formula; space group; method; remark; mixing enthalpy with respect to R3m BiAlO3 and R3m AsAlO3 [meV per atom]
BiAsAl2O6; Pm; PBE+D3(BJ); doubtful: it includes the strain energy of another functional's geometry; 13.46